zinc-blende GaSb (F-43m), vacancy of Ga next to interstitial H, charge -2, atom: Sb with 3 Ga at 2.63 to 2.64 Å, 2.3 Å from the defect by PBEsol ΔSCF on r2SCAN geometries (remark: such values missed their lab check, which had only other elements; one k-point can split like atoms by about 0.3 eV) => core-level Sb 3d binding-energy shift (relative to the perfect crystal) -0.83 eV